Simulation summary

1. Mn3Fe3Sn2 (P4mm): PBEsol lattice constant a 3.773 Å, lattice constant c 7.479 Å, density 8.886 g/cm³, mean distance to the nearest neighbour 2.635 Å
2. TaNbO5 (P21/m), +3% biaxial strain in the (001) plane: PBE lattice constant a 3.988 Å, lattice constant b 7.986 Å, lattice constant c 6.752 Å, density 5.713 g/cm³, mean distance to the nearest neighbour 1.964 Å, shortest distance from Nb to its first shell of neighbours 1.879 Å